At the r2SCAN level, missing O atom with N added, near the boundary of amorphous Al<sub>2</sub>O<sub>3</sub> on amorphous InGaZnO<sub>4</sub> (in the amorphous InGaZnO<sub>4</sub>, 2.4 Å away from interface 1) (remark: one site in one model; a nearby site is lower; a lower state of another sort isn't counted; a lower structure may be missing; includes a wider rearrangement of the stack; not checked against measurements) shows a DFT reaction energy of passivation against N<sub>2</sub> molecules, E<sub>F</sub> at mid-gap in amorphous InGaZnO<sub>4</sub> (negative values exothermic) of -0.09 eV and an E<sub>reaction</sub> (passivation by NH<sub>3</sub>, −3/2 H<sub>2</sub>) at E<sub>F</sub> = E<sub>midgap</sub> of a-InGaZnO<sub>4</sub>, negative for exothermic of 0.90 eV.
According to r2SCAN, an O vacancy with added N near the interface of orthorhombic HfO2(100) on amorphous SiO2 (0.7 Å into the orthorhombic HfO2 from interface 1) (remark: one site in one model; a lower state of another sort isn't counted; not checked against measurements) has a passivation energy referenced to molecular N<sub>2</sub>, negative when exothermic, with E<sub>F</sub> at mid-gap of orthorhombic HfO<sub>2</sub> of 1.06 eV and a passivation reaction energy (negative if exothermic) from NH3, releasing 3/2 H2 (Fermi level at mid-gap of orthorhombic HfO2) of 2.05 eV.
According to HSE06, the oxygen vacancy after N addition in the near-interface region of Al<sub>2</sub>O<sub>3</sub> (amorphous) on In<sub>2</sub>O<sub>3</sub>(001) (bixbyite) (4.7 Å past interface 1 into the bixbyite In<sub>2</sub>O<sub>3</sub>) (remark: one site in one model; the defect moves or rebonds away from this site; includes a wider rearrangement of the stack; not checked against measurements) has a ΔE<sub>rxn</sub> of passivation at E<sub>F</sub> = (E<sub>c</sub> + E<sub>v</sub>)/2 of bixbyite In<sub>2</sub>O<sub>3</sub> (reference: N<sub>2</sub> molecules, negative = exothermic) of 2.77 eV.